DFT results

reaction MoO2(acac)2(g) + 4 NH3(g) → Mo(s) + 4 HCN(g) + 6 CO(g) + 11 H2(g), acac: acetylacetonate
functional: r²SCAN+rVV10//rev-vdW-DF2
remark: this method missed its lab check, putting depositions too far uphill
reaction energy without zero-point or thermal corrections: 20.99 eV
reaction Gibbs energy at 200 °C with all gaseous species at partial pressures of 1 bar: 7.53 eV
reaction Gibbs energy at 300 °C with all gaseous species at partial pressures of 1 bar: 5.31 eV
reaction Gibbs energy at 400 °C with all gaseous species at partial pressures of 1 bar: 3.08 eV